| crystal | space group | case | method | average volume per atom [A^3/atom] |
|---|---|---|---|---|
| ordered Ta0.5Nb0.5N | Pmm2 | 1/1 SL | PBEsol | 11.2 |